We ran r2SCAN+rVV10 on a single Pd atom adsorbed on monolayer 1T-ZrS2 and found that its distance to the nearest S atom (at its lowest site) is 2.35 Å, its height above the clean surface's outermost atom (at its lowest site) is 0.66 Å, its Bader charge (at its lowest site) is 0.04 e and its magnitude of its Hirshfeld spin moment (at its lowest site) is 0.00 μB.